{"compound": "α-cristobalite SiO2(101) with 4.9 single silanols per nm²", "system": "band of the symmetric C-H stretch of CH3 bonded to N (6 modes per cell) at the reacting site after the step Al-O-H* + Hf(NMe2)4 → Al-O-Hf(NMe2)3* + HNMe2 (earlier: AlMe3 monomer binds at O-H and loses Me as CH4, then H2O replaces the grafted group's Me with OH, releasing CH4 (twice)), 1.6 nm² cell", "method": "r2SCAN+rVV10", "remark": "such values missed their lab check in r2SCAN+rVV10; the product may have lower forms", "harmonic wavenumber of the band's lowest mode [cm-1]": 2930, "harmonic wavenumber of the band's highest mode [cm-1]": 2955}